| compound | symmetry | theory | constant-volume specific heat capacity at 298 K [J/(g K)] |
|---|---|---|---|
| Cu2YO4 | C2/c | r2SCAN meta-GGA | 0.482 |
| PdK2F6 | P-3m1 | r2SCAN meta-GGA | 0.640 |
| GaMg2CuS4 | I-42m | r2SCAN meta-GGA | 0.569 |
| H3O5LiS | Pna2_1 | r2SCAN meta-GGA | 1.04 |
| hexagonal La2O2S | - | r2SCAN meta-GGA | 0.322 |
| Tutton salt K2Mg(SO4)2·6H2O | - | r2SCAN meta-GGA | 1.02 |
| RbGdO2 | R-3m | r2SCAN meta-GGA | 0.322 |
| KHTeOF4 | P2_1 | r2SCAN meta-GGA | 0.600 |
| RbZn2HP2O8 | P-1 | r2SCAN meta-GGA | 0.561 |
| NASICON-type TlZr2P3O12 | - | r2SCAN meta-GGA | 0.449 |
| bertrandite Be4Si2O9H2 | - | r2SCAN meta-GGA | 0.936 |
| VCu3O6 | Cmc2_1 | r2SCAN meta-GGA | 0.554 |